Calculated properties

formula & system & theory & remark & result \\
\hline
polar orthorhombic (Pca21) ZrO2 with Sc on 3.12% of the cation sites and V on 3.12% of the cation sites & stress-free, one quasi-random Zr30ScVO64 cell, uniform polarization reversal through the tetragonal structure & r2SCAN+rVV10 & not checked against measurements & energy difference between the reversed and initial states at fixed dopant positions -0.9 meV per formula unit; spontaneous polarisation along c, taken as half the switched charge 48.9 μC/cm2 \\
zinc- and molybdenum-codoped wurtzite GaN, with 37.5% and 12.5% of cation sites occupied, respectively & zero pressure, single Ga$_{24}$Zn$_{18}$Mo$_6$N$_{48}$ SQS realization, uniform (no nucleation or domain walls) switching through the layered hexagonal structure & r²SCAN & not checked against measurements; a structure wasn't relaxed in its final electronic state; a structure has almost no gap, so the k-mesh may be too coarse; an electronic state is unsure & energy difference between the reversed and initial states at fixed dopant positions 12.6 meV per formula unit \\
polar orthorhombic Hf$_{0.75}$Zr$_{0.25}$O$_2$ (S.G. 29, Pca21), 6.25% O site vacancies, uncompensated & stress-free cell, one SQS of composition Hf$_{24}$Zr$_8$O$_{60}$, uniform +P to -P reversal, polar ↔ spacer layers & GGA-PBEsol & not checked against measurements; an electronic state is unsure & energy difference between the reversed and initial states at fixed dopant positions 19.8 meV per formula unit \\
Hf$_{0.5}$Zr$_{0.5}$O$_2$:(Sr,Nb) in the polar Pca2₁ phase, on 6.25% and 12.5% of cation sites respectively & stress-free cell, one SQS of composition Hf$_{13}$Zr$_{13}$Nb$_4$Sr$_2$O$_{64}$, uniform +P to -P reversal, polar ↔ spacer layers & DFT-LDA & not checked against measurements & energy difference between the reversed and initial states at fixed dopant positions 6.1 meV per formula unit; spontaneous polarisation along c, taken as half the switched charge 53.9 μC/cm2 \\
polar Pca2₁ phase of HfO$_2$ with 3.12 cat.% Al and H on 1.56% of anion sites & stress-free cell, one SQS of composition Hf$_{31}$AlO$_{63}$H, uniform +P to -P reversal, polar ↔ spacer layers & DFT-LDA & not checked against measurements & energy difference between the reversed and initial states at fixed dopant positions 17.8 meV per formula unit; spontaneous polarisation along c, taken as half the switched charge 54.5 μC/cm2 \\
polar orthorhombic HfO$_2$ (S.G. 29, Pca21), 3.12% O site vacancies, uncompensated & film normal (001), +2% biaxial strain, Hf$_{32}$O$_{62}$ supercell, collective polarization reversal through the tetragonal phase & GGA-PBEsol & not checked against measurements; the tetragonal structure is no minimum here, so the path may pass by others & energy difference between the reversed and initial states at fixed dopant positions 0.0 meV per formula unit; spontaneous polarisation along c, taken as half the switched charge 49.4 μC/cm2 \\
polar orthorhombic (Pca21) ZrO2 with Zn on 3.12% of the cation sites and Mo on 3.12% of the cation sites & stress-free, one quasi-random Zr30ZnMoO64 cell, uniform polarization reversal with the polar and spacer layers swapping roles & r²SCAN & not checked against measurements & energy difference between the reversed and initial states at fixed dopant positions -1.5 meV per formula unit; spontaneous polarisation along c, taken as half the switched charge 48.7 μC/cm2 \\
HfO$_2$:(Mg,Nb) in the polar Pca2₁ phase, on 6.25% and 12.5% of cation sites respectively & stress-free cell, one SQS of composition Hf$_{26}$Nb$_4$Mg$_2$O$_{64}$, uniform +P to -P reversal, polar ↔ spacer layers & DFT-LDA & not checked against measurements & energy difference between the reversed and initial states at fixed dopant positions 2.2 meV per formula unit; spontaneous polarisation along c, taken as half the switched charge 56.7 μC/cm2 \\
polar Pca2₁ phase of HfO$_2$ with 6.25 cat.% Y and H on 3.12% of anion sites & stress-free cell, one SQS of composition Hf$_{30}$Y$_2$O$_{62}$H$_2$, uniform +P to -P reversal, polar ↔ spacer layers & r²SCAN & not checked against measurements & energy difference between the reversed and initial states at fixed dopant positions 24.2 meV per formula unit; spontaneous polarisation along c, taken as half the switched charge 49.0 μC/cm2 \\
polar orthorhombic (Pca21) HfO2 with La on 6.25% of the cation sites and compensating vacancies on 1.56% of the O sites & (111) film at +2% biaxial strain, one quasi-random Hf30La2O63 cell, uniform polarization reversal with the polar and spacer layers swapping roles & r2SCAN+rVV10 & not checked against measurements & energy difference between the reversed and initial states at fixed dopant positions 15.6 meV per formula unit; spontaneous polarisation along c, taken as half the switched charge 39.5 μC/cm2; out-of-plane P$_s$ 22.4 μC/cm2 \\